DFT results

Interstitial Mo in 4H-SiC in P63mc (in the lowest form on its migration path) was studied in r2SCAN (remark: a rival form or path lies close; the supercell may bias an open shell's anisotropy; not checked against measurements), where its lowest principal value of the defect elastic dipole, q = +1, Fermi energy at the valence-band maximum (expansion positive) equals 12.1 eV, its middle principal elastic dipole moment at charge +1, Fermi level at VBM (sign convention: positive expands the crystal) equals 26.6 eV and its largest principal value of the elastic dipole tensor in charge state +1 with the Fermi level at the VBM (positive for lattice expansion) equals 26.6 eV. Au on Hf's site in monoclinic HfO2 in P21/c (in its lowest form at each charge) was studied in HSE06 (remark: not checked against measurements), where its lowest principal value of the defect elastic dipole, q = -1, Fermi energy at the valence-band maximum (expansion positive) equals 1.6 eV, its middle principal elastic dipole moment at charge -1, Fermi level at VBM (sign convention: positive expands the crystal) equals 7.2 eV and its largest principal value of the elastic dipole tensor in charge state -1 with the Fermi level at the VBM (positive for lattice expansion) equals 12.9 eV.